Relaxed structures from a DFT study of these cases:
- the reaction Y* + 3 F* → Y vacancy + YF3(g) at a top Y atom (originally bonded to 3 O and 3 F) on fluorinated bixbyite Y2O3(111), with 3.1 F per nm²
- the reaction Y* + 3 F* + 2 PMe3(g) → Y vacancy + YF3(PMe3)2(g) at a top Y atom (originally bonded to 3 O and 3 F) on fluorinated bixbyite Y2O3(111), with 3.1 F per nm²
- a top Y atom (originally bonded to 3 O and 3 F) carrying 1 PMe3 on fluorinated bixbyite Y2O3(111), with 3.1 F per nm²

They can include metastable forms and reference structures, such as a clean host or a free molecule. Learned potentials proposed many of the starting structures, and made any amorphous part.

A molecule (C6F3H18P2Y), relaxed in r2SCAN+rVV10:
30
C6F3H18P2Y
Y 0.039 -0.578 1.135
F -0.8 -0.97 -0.706
F 1.11 1.149 1.319
F -0.19 -1.856 2.687
P 2.323 -1.474 -0.488
C 2.37 -0.124 -1.715
C 4.071 -1.618 0.016
C 2.063 -2.945 -1.534
H 3.125 -0.302 -2.483
H 2.578 0.816 -1.202
H 1.386 -0.049 -2.181
H 4.725 -1.746 -0.849
H 4.195 -2.47 0.685
H 4.364 -0.717 0.555
H 2.133 -3.849 -0.929
H 1.058 -2.891 -1.956
H 2.795 -2.997 -2.343
P -2.304 1.2 1.031
C -1.788 2.31 -0.322
C -3.836 0.464 0.371
C -2.909 2.367 2.299
H -1.535 1.699 -1.189
H -0.896 2.857 -0.015
H -2.579 3.014 -0.59
H -4.534 1.23 0.028
H -4.319 -0.141 1.139
H -3.569 -0.187 -0.462
H -3.66 3.045 1.888
H -2.071 2.95 2.68
H -3.344 1.814 3.132

A molecule (C6F3H18P2Y), relaxed in r2SCAN+rVV10:
30
C6F3H18P2Y
Y -0.993 -0.981 1.7
F 0.611 -1.367 2.894
F -1.935 -2.713 1.129
F -2.254 0.438 2.392
P 0.962 1.22 1.273
C 0.905 2.674 0.164
C 0.93 1.987 2.929
C 2.699 0.675 1.136
H -0.069 3.156 0.249
H 1.683 3.398 0.416
H 1.039 2.358 -0.871
H 1.104 1.205 3.669
H -0.058 2.412 3.109
H 1.691 2.764 3.029
H 3.395 1.489 1.355
H 2.854 -0.14 1.843
H 2.897 0.302 0.13
P -1.054 -1.202 -1.255
C -0.323 -2.808 -1.721
C -2.8 -1.429 -1.731
C -0.422 -0.079 -2.553
H -0.553 -3.064 -2.757
H -0.733 -3.567 -1.054
H 0.759 -2.78 -1.593
H -2.89 -1.753 -2.77
H -3.348 -0.495 -1.6
H -3.232 -2.179 -1.07
H -0.888 0.902 -2.448
H 0.656 0.043 -2.442
H -0.632 -0.465 -3.553
